Calculated properties

We ran rev-vdW-DF2 on the reaction Al(C2H5)(CH3)* → Al(C2H5)* + CH3* on Al-terminated Al3Ti(110) (remark: this method missed its lab check; no saddle, as the path falls straight to the products; the top lies below the separated reactants or products) and found that its energy of the highest point on the proposed path relative to the adsorbed reactant is 0.04 eV.
When *SiClN(C(CH3)(NCH3))(CH3) → *Me-amd + *SiCl on NiSi(111) (Ni/Si-term.) (Me-amd: N,N'-dimethylacetamidinate) is calculated with RPBE//rev-vdW-DF2 (remark: no saddle, as the path falls straight to the products; the top lies below the separated reactants or products), the energy of the highest point on the proposed path relative to the adsorbed reactant is -0.20 eV.
When SiClI* ⟶ SiCl* + I* at the Si-terminated (011) facet of IrSi (lattice constants b < a < c) is calculated with optB88-vdW//rev-vdW-DF2 (remark: the same calculation in rev-vdW-DF2 missed its lab check; no saddle, as the path falls straight to the products), the energy of the highest point on the proposed path relative to the adsorbed reactant is 0.39 eV.
We ran optB88-vdW//rev-vdW-DF2 on the reaction Al(CH3CH(CH2)CH3)3* → Al(CH3CH(CH2)CH3)2* + CH3CH(CH2)CH3* on Al-terminated θ-CuAl2(001) precovered with 1.6 CH3CH(CH2)CH3 per nm² (A = 1.83 nm²) (remark: the same calculation in rev-vdW-DF2 missed its lab check on clean surfaces' barriers; the layer rearranges into a lower form than its reference; an adsorbed state may be short-lived; it may split as it lands; counts from the reactant's rearranged layer; the top may be too high, as its layer is in a higher form than the reactant's; no saddle, as the path falls straight to the products) and found that its energy of the highest point on the proposed path relative to the adsorbed reactant is 0.25 eV.
When dissociation of adsorbed CH3C(CH)N into CH3C(C)N* and H* on Al-terminated Al3Ta(110) is calculated with optB88-vdW//rev-vdW-DF2 (remark: the same calculation in rev-vdW-DF2 missed its lab check; no saddle, as the path falls straight to the products), the energy of the highest point on the proposed path relative to the adsorbed reactant is 1.46 eV.
When splitting of CHCCCHCHC* into CCHCHC* and CHC* on the (211) face of iridium with preadsorbed oxygen at 5.5 × 10¹⁴ cm⁻² (A = 1.09 nm²) is calculated with rev-vdW-DF2 (remark: this method missed its lab check on clean surfaces' barriers; the barrier may be far too high, as the top wasn't joined to the reactant; no saddle, as the path falls straight to the products), the energy of the highest point on the proposed path relative to the adsorbed reactant is 1.25 eV and the highest energy on the proposed pathway, referenced to products adsorbed on separate slabs is 1.90 eV.
When *NO → *N + *O on Mo(110), O precoverage 10.7 atoms/nm² (A = 1.12 nm²) is calculated with RPBE//rev-vdW-DF2 (remark: the layer rearranges into a higher form than its reference, and a lower one may exist; the layer has a lower arrangement that the search missed; the barrier may be too high, as the path starts above the reactants' lowest state; no saddle was found on the path), the energy of the highest point on the proposed path relative to the adsorbed reactant is 0.44 eV and the highest energy on the proposed pathway, referenced to products adsorbed on separate slabs is 3.41 eV.
When Rh(c-CCHCHCHCH)(CH2CHCHCH2)* → Rh(CH2CHCHCH2)* + c-CCHCHCHCH* on Rh(211) is calculated with r²SCAN+rVV10//rev-vdW-DF2 (remark: the same calculation in rev-vdW-DF2 missed its lab check; no saddle, and the path may rise further; the slab's lower magnetic state isn't used), the energy of the highest point on the proposed path relative to the adsorbed reactant is 0.52 eV.